First-principles data

Y2ZrZn3 (P-3m1), (10-10) surface, 16.8 Å film
functional: MGGAC
density of states N(E) averaged over approximately EF ± 0.2 eV: 0.845 states/eV per atom

tetragonal CoZrSi (P4/nmm, No. 129)
functional: r²SCAN
density of states N(E) averaged over approximately EF ± 0.2 eV: 0.731 states/eV per atom

orthorhombic V₅Ti (Cmmm, No. 65), (100) face, film thickness 8.6 Å
functional: GGA-PBEsol
density of states N(E) averaged over approximately EF ± 0.2 eV: 1.665 states/eV per atom

Ti4TaAl5 (P2/m), (110) surface, 10.3 Å film
functional: HSE
density of states N(E) averaged over approximately EF ± 0.2 eV: 0.587 states/eV per atom

trigonal HgSbAs (P3m1, No. 156), (112̄0) face, film thickness 21.8 Å
functional: HSE
density of states N(E) averaged over approximately EF ± 0.2 eV: 0.166 states/eV per atom

hexagonal ZnCaGe (P6̄2m, No. 189), (101̄0) face, film thickness 11.9 Å
functional: GGA-PBEsol
density of states N(E) averaged over approximately EF ± 0.2 eV: 0.299 states/eV per atom

PtCu2Al (C2/m), (010) surface, 8.3 Å film
functional: r²SCAN+D3(BJ)-ATM
remark: doubtful
density of states N(E) averaged over approximately EF ± 0.2 eV: 0.365 states/eV per atom

orthorhombic Au₂PdMg₈ (Immm, No. 71), (001) face, film thickness 18.7 Å
functional: r²SCAN+SOC
density of states N(E) averaged over approximately EF ± 0.2 eV: 0.380 states/eV per atom